DFT results

crystal  symmetry  case  method  density of electronic states g(E) within roughly 0.4 eV on either side of the Fermi level [states/eV per atom]
tetragonal YC2  I4/mmm  N substituting for C, 1 in 16  DFT-PBEsol  0.253
hexagonal Hf$_{2}$MgC  P6$_{3}$/mmc  -  DFT-HSE06  0.470